orthorhombic VTi2C3 (Immm) by DFT-r2SCAN → elastic shear modulus 210 GPa, Young's modulus E 505 GPa
tetragonal Zn2GeS4 (I-42m) by a calculation of effective masses (r²SCAN on HSE06's structure, without spin-orbit coupling) → energy separation between the VBM and the opposite-spin valence band edge 0.00 eV
zincite (ZnO) by DFT-HSE06 → calculated min. direct gap 2.53 eV; vs experiment: band gap 3.2 eV (wurtzite)
tetragonal TiLaNaO4 (P4/nmm) by DFT-r2SCAN → mean atomic volume 13.2 Å^3/atom
cubic BiCoTi (F-43m) by DFT-PBEsol → net magnetic moment μ 0.00 μ_B/atom
orthorhombic Al3YN4 (Pmn21) by DFT-r2SCAN → bulk elastic modulus 178 GPa
monoclinic V4Ag3O12 (C2) by r²SCAN+U → net magnetic moment μ 0.05 μ_B/atom
hexagonal Ga2Ni3Zr (P63/mmc) by DFT-r2SCAN (remark: the magnetic order is undecided) → maximum on-site magnetic moment 0.24 μB, volume magnetization μ_0M 0.00 T, Fermi-level spin polarization magnitude 0.00 %, E(lowest non-FM order) − E(FM) -2 meV per magnetic atom
Pd2Te3 (R-3m) by DFT-HSE06 → calculated VBM–CBM gap 0.00 eV
Ba4Nb2O9 (P321) by DFT-r2SCAN → ρ 5.64 g/cm3, energy above the convex hull of competing phases -29 meV atom⁻¹, cohesive energy 6.27 eV/atom
triclinic Rh3Cr3S8 (P-1) by DFT-r2SCAN → net magnetic moment μ 0.00 μ_B/atom
hexagonal V6ZrP4 (P-6m2) by DFT-r2SCAN → ρ 5.77 g/cm3, energy above the convex hull of competing phases 48 meV atom⁻¹, cohesive energy 5.25 eV/atom, N(E_F) 0.52 per eV per atom